DFT results

r²SCAN predicts that the Zr<sub>Nb</sub> defect (site 3 of 4) in Ta<sub>2</sub>Nb<sub>4</sub>As<sub>3</sub>P<sub>3</sub> (P1) (1 in 16) has an electronic DOS in a window of about ±0.4 eV centered on the Fermi energy of 0.291 states/eV per atom.
GGA-PBEsol predicts that Sb substituting for Ge (site 1 of 2) in HfCo4Ge6 (I-42m) (1 in 18) has an electronic DOS in a window of about ±0.4 eV centered on the Fermi energy of 0.552 states/eV per atom.